Compound & Method & Remark & Dissociation energy D_0 [eV] \\
\hline
the gas-phase dissociation GeBr2I⁺ → GeBrI + Br⁺ & ωB97M-V//ωB97X-D3(BJ) & not checked against measurements & 5.24 \\